{"compound": "gas-phase dissociation MoCl4(PMe3)2⁻ → MoCl3(PMe3)2⁻ + Cl", "method": "ωB97M-V//ωB97X-D3(BJ)", "remark": "not checked against measurements", "dissociation energy at 0 K [eV]": 4.28}
{"compound": "Zr2Be17", "space_group": "R-3m", "system": "r2SCAN structure", "method": "r²SCAN+SOC + Boltzmann transport with a constant mean free path", "remark": "the same calculation in r2SCAN missed its lab check", "ordinary weak-field Hall coefficient at 295 K (negative if electron-like) (field along a) [×10⁻¹⁰ m³/C]": 1.10, "ordinary weak-field Hall coefficient at 295 K (negative if electron-like) (field along c) [×10⁻¹⁰ m³/C]": 1.12, "ordinary weak-field Hall coefficient at 295 K (negative if electron-like) (averaged over directions) [×10⁻¹⁰ m³/C]": 1.11}
{"compound": "glassy InGaZnO4", "system": "nearest metal to an H on metal at an O vacancy holding two H (charge +2)", "method": "DFT-r2SCAN", "remark": "such values missed their lab check, which had only other elements; a learned potential made the glass; some sites aren't minima in HSE06", "size of the quadrupole coupling C_Q of ¹¹⁵In (mean over 4 sites where that is In) [MHz]": 311, "size of the quadrupole coupling C_Q of ¹¹⁵In (lowest of 4 sites where that is In) [MHz]": 137, "size of the quadrupole coupling C_Q of ¹¹⁵In (highest of 4 sites where that is In) [MHz]": 527, "scatter (1σ) of the size of the quadrupole coupling C_Q of ¹¹⁵In (over 4 sites where that is In) [MHz]": 190}
{"compound": "pristine NiSi(010) in the Pnma setting with b as the smallest lattice parameter", "system": "O atom (bonded to C; one of 2 alike) of intact adsorbed CoCp(CO)2, surface coverage 0.89 nm⁻²", "method": "r²SCAN ΔSCF on r²SCAN+rVV10 geometries", "remark": "not checked against measurements; the thin slab distorts; the surface is metastable, as it has a lower form; partly dissociated, with a bond stretched by over 18%; a bond of the surface opens", "core-level O 1s binding-energy shift (relative to O bonded to C in gaseous CoCp(CO)2, after adding the adsorbate-free surface's work function) [eV]": -2.92, "initial-state part of the O 1s shift (relative to O bonded to C in gaseous CoCp(CO)2, after adding the adsorbate-free surface's work function) [eV]": -0.07, "final-state (screening) part of the O 1s shift (relative to O bonded to C in gaseous CoCp(CO)2, after adding the adsorbate-free surface's work function) [eV]": -2.85}
{"compound": "CHOH_ads on iridium (211)", "method": "optB88-vdW//rev-vdW-DF2", "remark": "the same calculation in rev-vdW-DF2 missed its lab check", "formation energy (against CH4(g), H2O(g) and H2(g)) [eV]": 0.47}
{"compound": "NH2NH* on Ru(0001) at an EtCp precoverage of 1.9 nm⁻²", "system": "A = 1.59 nm²", "method": "rev-vdW-DF2", "remark": "this method missed its lab check on clean surfaces", "formation energy (against NH3(g) and H2(g)) [eV]": 0.45}
{"compound": "LaAlO3 with an amorphous structure", "system": "reaction La-O + HF → La-F + H-O of one molecule with one La-O bond, single reaction site chosen for low E_product, 2.22 Å bond, first shell of attacked La: 6 O, of leaving O: 3 La, θ at O = 118° and 127° relative to the bond", "method": "r²SCAN+rVV10", "remark": "a learned potential made the glass; other bonds change too; the molecule falls apart with no barrier; the attacked bond doesn't fully break", "zero-point correction to the reaction energy (from the free gas and the empty glass) [eV]": 0.11}
{"compound": "isolated neutral Br–Os atom pair", "system": "lowest state found, E(AB) − E(A) − E(B)", "method": "scalar-relativistic CCSD(T)", "remark": "not checked against measurements; lacks spin-orbit coupling, which matters here", "interaction energy (1.8 Å apart) [eV]": 2.100, "interaction energy (2 Å apart) [eV]": -1.509, "interaction energy (2.2 Å apart) [eV]": -2.594}
{"compound": "4H-SiC", "system": "phosphorus–carbon defect pair (P_Si–C_i), 4H polytype, charge +1, Cs symmetry, local vibrational mode: the 2nd highest of 4, mainly a stretch of C-P", "method": "RPBE at r²SCAN's lattice", "remark": "the ground state's spin is unsure", "harmonic wavenumber [cm-1]": 1017}
{"compound": "gas-phase reaction Ti(NMe2)3(NiPr2) → Ti(NHiPr)(NMe2)3 + propene", "method": "transition-state theory on ωB97M-V//PBE0-D3(BJ)", "remark": "not checked against measurements", "log10 of the high-pressure rate constant in s⁻¹ (200 °C)": -18.4, "log10 of the high-pressure rate constant in s⁻¹ (300 °C)": -12.8, "log10 of the high-pressure rate constant in s⁻¹ (400 °C)": -9.0}
{"compound": "antipolar orthorhombic (Pbca) ZrO2 co-doped with 3.12 cat.% Ca and 3.12 cat.% Mo", "system": "fully relaxed, single Zr30CaMoO64 SQS", "method": "r²SCAN+rVV10", "effective coordination number of Ca": 6.8, "mean bond length of Ca [Å]": 2.308, "effective coordination number of Zr": 6.8, "mean bond length of Zr [Å]": 2.147, "effective coordination number of Mo": 6.3, "mean bond length of Mo [Å]": 1.976}
{"compound": "Ge(100)-(2×1) with H-Ge-Ge-H surface dimers", "system": "reaction Ge-H* + BCl3 → Ge-BCl2* + HCl (ligand exchange on a hydrogen-ended surface), surface supercell of 1.28 nm²", "method": "RPBE//r²SCAN+rVV10", "remark": "not checked against measurements", "adsorption energy before reaction (negative if bound) [eV]": 0.49, "reaction energy (from the separated reactants to the separated products) [eV]": 0.74, "reaction energy (from the separated reactants to the adsorbed products, before desorption) [eV]": 0.90, "desorption energy of the gaseous product [eV]": -0.15}